| compound | space group | system | method | remark | highest optical phonon frequency at Γ [1/cm] |
|---|---|---|---|---|---|
| CaMnSi2O6 | R-3 | -2% uniaxial strain along [11-20] | rigid-ion Morse (force field) | without LO-TO splitting | 927 |